Simulation summary

With vdW-DF-C09, we obtain for trigonal GaInN₂ (P3m1) a volume of 13.8 Å³/atom.